First-principles data

Crystal, Space group, Method, D(E) averaged from about 0.4 eV below to about 0.4 eV above E_F [states/eV per atom], VRH shear modulus G [GPa], Hill-averaged Young's modulus [GPa], Γ-point frequency of the computational cell's topmost phonon branch [1/cm], Alloy formation enthalpy from the Fm3̄m parent compounds TiH₂ and NbH₂ [meV per atom], Hill-averaged Poisson ratio
TiNb₃H₈, Pm3̄m, PBEsol, 0.336, 75.15, 198.0, 1384, -1.836, 0.318